Simulation summary

r2SCAN-D4//ωB97X-D3(BJ) predicts that RuO4 + HF → RuO3(OH)F (addition, gas phase) (remark: not checked against measurements) has an activation enthalpy at 298 K (from separated reactants, singlet path) of 82.1 kJ/mol.
PBE0-D3(BJ)//ωB97X-D3(BJ) predicts that the gas-phase protolysis AlCl3 + CH3C(O)OH → Al(CH3C(O)O)Cl2 + HCl (remark: the same calculation in ωB97M-V missed its lab check on activation energies) has an activation enthalpy at 298 K (from separated reactants, singlet path) of -34.3 kJ/mol.
PW6B95-D3(BJ)//ωB97X-D3(BJ) predicts that MoBr4 + CH3OH → MoH(CH3O)Br4 (gas phase, oxidative addition) (remark: the same calculation in ωB97M-V missed its lab check on activation energies; spin-contaminated) has an activation enthalpy at 298 K (from separated reactants, singlet path) of 185.6 kJ/mol.
CCSD(T)//ωB97X-D3(BJ) predicts that gas-phase ligand exchange between SiH(CH3)3 and SiH3N(CH3)2 to give SiH(CH3)2(N(CH3)2) and SiH3CH3 (remark: not checked against measurements) has an activation enthalpy at 298 K (from separated reactants, singlet path) of 186.7 kJ/mol.
PW6B95-D3(BJ)//ωB97X-D3(BJ) gives SiBr4 + SiH2Cl2 → SiHCl2SiBr3 + HBr (silylation, gas phase) (remark: not checked against measurements) an activation enthalpy at 298 K (from separated reactants, singlet path) of 244.2 kJ/mol.
r2SCAN-D4//ωB97X-D3(BJ) predicts that the bimolecular gas-phase exchange TaHBr4 + SiH4 → TaH2Br3 + SiH3Br (remark: not checked against measurements) has an activation enthalpy at 298 K (from separated reactants, singlet path) of 84.5 kJ/mol.
PBE0-D3(BJ)//ωB97X-D3(BJ) gives the gas-phase reaction between SiF4 and SiCl3 yielding SiF3 and SiCl3F by abstraction (remark: the same calculation in ωB97M-V missed its lab check on activation energies) an activation enthalpy at 298 K (from separated reactants, doublet path) of 118.7 kJ/mol.
r2SCAN-D4//ωB97X-D3(BJ) gives the gas-phase reaction SiI(CH3)2(N(CH3)2) + HI → SiI2(CH3)(N(CH3)2) + CH4 (remark: the same calculation in ωB97M-V missed its lab check on activation energies) an activation enthalpy at 298 K (from separated reactants, singlet path) of 154.9 kJ/mol.
r2SCAN-D4//ωB97X-D3(BJ) predicts that the gas-phase abstraction Cu(hfac)(vtms) + OH → Cu(Si(CH2)(CH3)2(CHCH2))(hfac) + H2O (hfac: hexafluoroacetylacetonate, vtms: vinyltrimethylsilane, SiC5H12) (remark: the same calculation in ωB97M-V missed its lab check on activation energies) has an activation enthalpy at 298 K (from separated reactants, doublet path) of -44.2 kJ/mol.
PW6B95-D3(BJ)//ωB97X-D3(BJ) predicts that the gas-phase abstraction MoHCp(CO)3 + CH3 → MoCp(CO)3 + CH4 (remark: the same calculation in ωB97M-V missed its lab check on activation energies) has an activation enthalpy at 298 K (from separated reactants, doublet path) of -3.1 kJ/mol.
ωB97M-V//ωB97X-D3(BJ) predicts that the gas-phase ligand exchange NiCl2 + Si(CH3)3(N(CH3)2) → Ni(N(CH3)2)Cl + SiCl(CH3)3 (remark: not checked against measurements) has an activation enthalpy at 298 K (from separated reactants, triplet path) of 24.7 kJ/mol.
PW6B95-D3(BJ)//ωB97X-D3(BJ) gives the gas-phase protolysis Ru(Me-amd)2(CO)2 + CH3OH → Ru(Me-amd)(CH3O)(CO)2 + HMe-amd (HMe-amd: N,N'-dimethylacetamidine, Me-amd: N,N'-dimethylacetamidinate) (remark: the same calculation in ωB97M-V missed its lab check on activation energies; the saddle lies below the separated products) an activation enthalpy at 298 K (from separated reactants, singlet path) of 34.3 kJ/mol.